{"formula": "Rb2Se3", "sg": "Cmc21, orthorhombic", "case": "(110) face, 18.7 Å thick film", "xc": "GGA-PBEsol", "surface energy σ [J/m^2]": 0.2}
{"formula": "TiNbSi4", "sg": "Amm2, orthorhombic", "case": "(010) face, 3.6 Å thick film", "xc": "GGA-PBEsol", "DOS near E_F (about ±0.2 eV) [states/eV per atom]": 0.968}
{"formula": "Hf2TiSnS8", "sg": "Pm, monoclinic", "case": "two-dimensional (2D) nanosheet, 2 monolayers", "xc": "PBE+D3(BJ)", "remark": "doubtful", "E_vac − E_VBM [eV]": 6.4}
{"formula": "rutile germanium dioxide", "xc": "HSEsol", "calculated largest energy gap near the Fermi level [eV]": 3.364, "calculated E_gap (HOMO-LUMO) [eV]": 3.364, "expt.": "band gap 4.68 eV (rutile)"}